According to GW (G0W0@r2SCAN), triclinic C₄P₂F₁₂ (P1̄) has a computed electronic band gap of 7.1 eV.
According to hybrid DFT (HSE06), monoclinic FeAuF₅ (C2/c) has a computed electronic band gap of 2.7 eV.